Simulation summary

With r2SCAN+rVV10, we obtain for Im-3 IrP3(100) on Fd-3m Si(100) an ideal work of separation (W_sep) of 2.33 J/m², a shortest interatomic distance across the interface of 2.28 Å and an interface dipole of 0.476 eV.
Calculations on a scandium monosilicide (010)/PbTi3O7(100) junction with r2SCAN+rVV10 (remark: this method failed a lab check: work of separation) yield an ideal work of separation (W_sep) of 2.00 J/m².
Calculations on P63/mmc Ti(10-11) on I4/mcm V5Si3(110) with r2SCAN+rVV10 yield an ideal work of separation (W_sep) of 4.64 J/m², a shortest interatomic distance across the interface of 2.43 Å and a ΔΦ (Ti relative to V5Si3) of -0.736 eV.
Calculations on I-42d AgAlS2(101) on Cmc21 HfGeTe4(010) with r2SCAN+rVV10 yield an ideal work of separation (W_sep) of 0.212 J/m², a shortest interatomic distance across the interface of 2.81 Å and an interface dipole of 0.601 eV.
Calculations on Fm-3m VH2(111) on Fm-3m Cu(111) with r2SCAN+rVV10 yield an ideal work of separation (W_sep) of 2.40 J/m², a shortest interatomic distance across the interface of 1.80 Å and a ΔΦ (VH2 relative to Cu) of -0.362 eV.
Calculations on a tantalum hemicarbide (0001)/titanium disilicide (001) [Fddd] junction with r2SCAN+rVV10 yield an ideal work of separation (W_sep) of 4.84 J/m², a shortest interatomic distance across the interface of 2.52 Å and a ΔΦ (Ta2C relative to TiSi2) of 1.32 eV.
With r2SCAN+rVV10, we obtain for a δ-NbN(100)/Ba3In2O6(001) junction (remark: this method failed a lab check: work of separation) an ideal work of separation (W_sep) of 1.45 J/m².
With r2SCAN+rVV10, we obtain for a RbSmS2(10-11)/antimony telluride (0001) junction, coincidence cell 2 an ideal work of separation (W_sep) of 0.205 J/m², a shortest interatomic distance across the interface of 3.42 Å and an interface dipole of -0.709 eV.
Calculations on a magnesium aluminate (111)/MgB9N(0001) junction with r2SCAN+rVV10 yield an ideal work of separation (W_sep) of 3.13 J/m², a shortest interatomic distance across the interface of 1.61 Å and an interface dipole of -3.60 eV.
Calculations on a praseodymium aluminate (10-14)/strontium titanate (110) junction with r2SCAN+rVV10 yield an ideal work of separation (W_sep) of 3.29 J/m², a shortest interatomic distance across the interface of 1.90 Å and an interface dipole of 0.373 eV.
With r2SCAN+rVV10, we obtain for a platinum dioxide (110)/ThNiSn(100) junction an ideal work of separation (W_sep) of 4.25 J/m², a shortest interatomic distance across the interface of 1.96 Å and an interface dipole of 3.15 eV.
With r2SCAN+rVV10, we obtain for the interface between silver(001) and β-gallia-structured gallium oxide (100) (remark: this method failed a lab check: a work of adhesion's change between two substrates) a separation work of 0.720 J/m², a work of adhesion (lesser of the work of separation and twice the metal surface energy) of 0.723 J/m² and an equilibrium contact angle of 116 °.
Calculations on P6/mmm TiB2(0001) on P-3m1 TiSe2(0001) with r2SCAN+rVV10 yield an ideal work of separation (W_sep) of 2.85 J/m², a shortest interatomic distance across the interface of 2.42 Å and a ΔΦ (TiB2 relative to TiSe2) of -0.648 eV.
With r2SCAN+rVV10, we obtain for P63/mmc NiAs(10-11) on R-3m NaScO2(0001) (remark: this method failed a lab check: work of separation) an ideal work of separation (W_sep) of 0.619 J/m².
Calculations on a ditantalum nitride (11-2-1)/LaRh(111) junction with r2SCAN+rVV10 yield an ideal work of separation (W_sep) of 2.84 J/m², a shortest interatomic distance across the interface of 2.48 Å and a ΔΦ (Ta2N relative to LaRh) of 1.10 eV.
With r2SCAN+rVV10, we obtain for a cadmium(0001)/molybdenum digermanide (100) junction an ideal work of separation (W_sep) of 1.74 J/m², a shortest interatomic distance across the interface of 2.80 Å and a ΔΦ (Cd relative to MoGe2) of -0.987 eV.
Calculations on a strontium titanate (100)/Y2MoO6(100) junction with r2SCAN+rVV10 yield an ideal work of separation (W_sep) of 1.41 J/m², a shortest interatomic distance across the interface of 1.98 Å and an interface dipole of 0.128 eV.
With r2SCAN+rVV10, we obtain for Ia-3 Lu2O3(110) on R-3 Ba2BiSbO6(11-20) an ideal work of separation (W_sep) of 1.24 J/m², a shortest interatomic distance across the interface of 1.99 Å and an interface dipole of -0.649 eV.
With r2SCAN+rVV10, we obtain for a distrontium silicide (100)/AlInN2(010) [wurtzite (10-10)] junction an ideal work of separation (W_sep) of 1.82 J/m², a shortest interatomic distance across the interface of 2.47 Å and an interface dipole of -1.92 eV.
Calculations on a potassium auride oxide (110)/copper gallium sulfide (110) junction with r2SCAN+rVV10 yield an ideal work of separation (W_sep) of 0.952 J/m², a shortest interatomic distance across the interface of 1.77 Å and an interface dipole of -2.80 eV.
With r2SCAN+rVV10, we obtain for P63/mmc Dy(10-11) on Cmcm YSi(001) an ideal work of separation (W_sep) of 2.03 J/m², a shortest interatomic distance across the interface of 2.79 Å and a ΔΦ (Dy relative to YSi) of 0.0844 eV.
With r2SCAN+rVV10, we obtain for Fm-3m MgO(100) on F-43m TbNiSb(100) an ideal work of separation (W_sep) of 0.817 J/m², a shortest interatomic distance across the interface of 1.99 Å and an interface dipole of -1.41 eV.
Calculations on a silver aluminum sulfide (110)/zinc germanium phosphide (110) junction with r2SCAN+rVV10 yield an ideal work of separation (W_sep) of 1.58 J/m², a shortest interatomic distance across the interface of 2.30 Å and an interface dipole of 0.0500 eV.
With r2SCAN+rVV10, we obtain for a rubidium calcium fluoride (110)/gold(III) oxide (010) junction an ideal work of separation (W_sep) of 1.53 J/m², a shortest interatomic distance across the interface of 2.03 Å and an interface dipole of -0.899 eV.
With r2SCAN+rVV10, we obtain for a tungsten diselenide (0001)/zirconium trisulfide (001) junction an ideal work of separation (W_sep) of 0.304 J/m², a shortest interatomic distance across the interface of 3.49 Å and an interface dipole of -0.0232 eV.
Calculations on a neodymium oxide (0001)/monoclinic bismuth vanadate (110) junction with r2SCAN+rVV10 yield an ideal work of separation (W_sep) of 1.02 J/m², a shortest interatomic distance across the interface of 2.12 Å and an interface dipole of 0.347 eV.
Calculations on a PtTe(0001)/nickel monosilicide (001) junction with r2SCAN+rVV10 yield an ideal work of separation (W_sep) of 1.14 J/m², a shortest interatomic distance across the interface of 2.57 Å and a ΔΦ (PtTe relative to NiSi) of 0.124 eV.
With r2SCAN+rVV10, we obtain for P42/mnm NiF2(100) on P-4m2 InGaSb2(100) [zincblende (110)] an ideal work of separation (W_sep) of 0.758 J/m², a shortest interatomic distance across the interface of 2.06 Å and an interface dipole of 0.860 eV.
With r2SCAN+rVV10, we obtain for a hafnium disulfide (0001)/germanium monosulfide (100) junction an ideal work of separation (W_sep) of 0.312 J/m², a shortest interatomic distance across the interface of 3.24 Å and an interface dipole of 0.409 eV.
With r2SCAN+rVV10, we obtain for F-43m ZnSe(100) on P43212 ZnP2(001) an ideal work of separation (W_sep) of 0.477 J/m², a shortest interatomic distance across the interface of 2.32 Å and an interface dipole of 0.346 eV.
Calculations on a gold(I) iodide (001)/strontium orthotitanate (001) junction with r2SCAN+rVV10 yield an ideal work of separation (W_sep) of 0.354 J/m², a shortest interatomic distance across the interface of 2.96 Å and an interface dipole of 0.877 eV.
Calculations on bilayer MoCdTeO6 with r2SCAN+rVV10 yield a work of adhesion (Wad) of 0.549 J/m², an interlayer shear stiffness of 39.8 GPa/nm and a vertical gap between the layers' outermost atomic centres of 1.22 Å.